Calculations on Zr substituting for La in LaYO3 (P-6m2) (1 in 6) with r2SCAN meta-GGA yield a computed widest gap near the Fermi level of 2.313 eV and a computed gap between filled and empty levels of 0.000 eV.